{"formula": "orthorhombic Ag2SbS3(100) surface", "sg": "No. 44", "case": "9.2 Å thick layer", "xc": "r²SCAN", "remark": "doubtful: the cells may differ in a second way, such as a distortion that only some of them made, so their differences needn't come from the stated change", "specific surface energy [J/m^2]": 0.18}